Computed values

Formula  Space group  Case  Functional  Remark  Result
1T'-TaTe2  C2/m  at 3 GPa  r²SCAN+D3(BJ)  -  density of states within about 0.2 eV of the Fermi level 0.339 states/eV per atom
Lu4CGa2  I4/mmm, tetragonal  -  DFT (PBEsol)  -  density of states within about 0.2 eV of the Fermi level 0.252 states/eV per atom; shear modulus (Hill average) 25.49 GPa; Young's modulus (Hill average) 68.88 GPa; elastic constant C11 180.5 GPa; elastic constant C12 8.20 GPa; elastic constant C13 48.10 GPa
NiFe4Ti5  P4/mmm, tetragonal  -  HSEsol  -  density of states within about 0.2 eV of the Fermi level 0.407 states/eV per atom
Pu  Fm-3m, cubic  -  PBEsol+SOC  not the ground state  density of states within about 0.2 eV of the Fermi level 4.255 states/eV per atom; largest spin moment on one atom 3.671 μB; largest orbital moment on one atom, in size 1.751 μB; energy relative to the P21/m structure 814.5 meV/atom
YMg4La3  P4/mmm, tetragonal  -  PBEsol+U+SOC  -  density of states within about 0.2 eV of the Fermi level 1.018 states/eV per atom
AuV2  I4/mmm, tetragonal  -  DFT (PBEsol)  -  density of states within about 0.2 eV of the Fermi level 0.733 states/eV per atom; mean Fermi velocity 3.268 10⁵ m/s
Ru2AgNiAl4  P4mm  -  LAK  -  density of states within about 0.2 eV of the Fermi level 0.416 states/eV per atom
Zn2CoIr  P4/mmm, tetragonal  -  r2SCAN meta-GGA  -  density of states within about 0.2 eV of the Fermi level 0.496 states/eV per atom; mean Fermi velocity 4.971 10⁵ m/s; spin polarisation near the Fermi level -19.37 %; largest spin moment on one atom 1.606 μB
Ti3Si4  C2/m, monoclinic  -  DFT (PBEsol)  -  density of states within about 0.2 eV of the Fermi level 0.612 states/eV per atom
AgPt3  Pmm2, orthorhombic  -  DFT (PBEsol)  -  density of states within about 0.2 eV of the Fermi level 1.226 states/eV per atom; mean Fermi velocity 3.071 10⁵ m/s
GaVSe2  R-3m, rhombohedral  -  AM05  -  density of states within about 0.2 eV of the Fermi level 0.590 states/eV per atom; mean Fermi velocity 4.098 10⁵ m/s
L12 Pd3Ti  -  -  mBEEF  doubtful: the average over energy may be far from the value at the Fermi level itself, and can even change the other way  density of states within about 0.2 eV of the Fermi level 0.394 states/eV per atom; mean Fermi velocity 2.549 10⁵ m/s